DFT results

| Compound | System | Functional | Remark | Result |
|---|---|---|---|---|
| non-crystalline In-Ga oxide of metal composition In:Ga = 1:5 | O atom (neighbours Ga at 1.87 Å (which has 4 O), Ga at 1.88 Å (5 O), Ga at 1.91 Å (5 O)), sample 7, generated by quenching, no defect introduced | r2SCAN | not checked against measurements; a learned potential made the glass | initial-state oxygen 1s core-electron binding energy minus its mean value in the film without defects 0.52 eV |
| non-crystalline In-Zn oxide of metal composition In:Zn = 2:1 | O atom (bonded to 4 In; 3.68 Å from the defect) at an O vacancy (charge 0; the missing O was bonded to 3 In; nearest metals In at 1.6 Å, In at 2.0 Å, In at 2.4 Å, Zn at 3.1 Å and In at 3.5 Å) | r2SCAN | not checked against measurements; a learned potential made the glass; with the core hole its sign may differ | initial-state oxygen 1s core-electron binding energy minus its mean value in the film without defects 0.46 eV; initial-state oxygen 1s core-electron binding energy minus that of the same atom without the defect 0.16 eV |
| amorphous In-Ga-Zn oxide (In:Ga:Zn = 3:1:1) | O atom (bonded to 3 In and 1 Zn; 2.44 Å from the defect) at interstitial H (charge +1; as a hydroxyl; nearest metals In at 2.4 Å, Zn at 2.5 Å, Zn at 2.6 Å, In at 2.6 Å and In at 2.6 Å) | r2SCAN | not checked against measurements; a learned potential made the glass; without the cell's charged background, about 0.2 eV higher per unit of positive charge; with the core hole its sign may differ | initial-state oxygen 1s core-electron binding energy minus its mean value in the film without defects -0.05 eV; initial-state oxygen 1s core-electron binding energy minus that of the same atom without the defect 0.06 eV |
| amorphous In-Ga-Zn oxide (In:Ga:Zn = 1:4:1) | O atom (bonded to 3 Ga; 2.90 Å from the defect) at an O vacancy (charge 0; the missing O was bonded to 3 Ga; nearest metals Ga at 1.5 Å, Ga at 1.7 Å, Ga at 2.5 Å, Ga at 3.3 Å and Ga at 3.5 Å) | r2SCAN | not checked against measurements; a learned potential made the glass; with the core hole its sign may differ | initial-state oxygen 1s core-electron binding energy minus its mean value in the film without defects 0.14 eV; initial-state oxygen 1s core-electron binding energy minus that of the same atom without the defect 0.06 eV |